Calculated properties

Crystal; Symmetry; System; Functional; Remark; Result
Ta4N5; I4/m; Ni replacing Ta, rich limits from the elemental reference phases or the onset of spontaneous vacancy formation, neglecting secondary compound phases; r2SCAN; not checked against measurements; "solution energy (Ta-rich, Ni from bulk Ni) 3.01 eV; solution energy (N-rich, Ni from bulk Ni) 1.05 eV"
a-In-Ga-O (cation ratio In:Ga = 1:5); -; "O atom (bonded to 1 In and 2 Ga; to 2 In and 1 Ga without the defect; 3.46 Å from the defect) at interstitial H (charge -1; as a hydroxyl; nearest metals Ga at 2.4 Å, In at 2.6 Å, Ga at 2.6 Å, Ga at 2.9 Å and In at 3.2 Å)"; r2SCAN; "not checked against measurements; a learned potential made the glass; metals trap two of the electrons, and in HSE06 such forms are almost never as stable as charge +1; includes a lasting rearrangement of the glass; without the cell's charged background, about 0.2 eV higher per unit of positive charge; with the core hole its sign may differ"; "initial-state O 1s binding-energy shift (relative to its element's mean in the defect-free film) -0.78 eV; initial-state O 1s binding-energy shift (relative to the same atom without the defect) -0.60 eV"
gaseous FeOBr; -; name: bromooxoiron; binary-encounter-Bethe (BEB) theory on Hartree-Fock orbitals with an ωB97M-V threshold; "not checked against measurements; its ionization threshold is unsure"; electron-impact ionization rate coefficient (Maxwellian electrons, kT = 2 eV) 2e-16 m³/s
amorphous In-Ga-Zn oxide (In:Ga:Zn = 1:4:1); -; "O atom (bonded to 1 In and 2 Ga; 3.34 Å from the defect) at interstitial H (charge -1; as a hydroxyl; nearest metals Ga at 2.5 Å, In at 2.7 Å, In at 2.8 Å, In at 3.2 Å and Ga at 3.2 Å)"; r2SCAN; "not checked against measurements; a learned potential made the glass; metals trap two of the electrons, and in HSE06 such forms are almost never as stable as charge +1; without the cell's charged background, about 0.2 eV higher per unit of positive charge; with the core hole its sign may differ"; "initial-state O 1s binding-energy shift (relative to its element's mean in the defect-free film) -0.56 eV; initial-state O 1s binding-energy shift (relative to the same atom without the defect) -0.14 eV"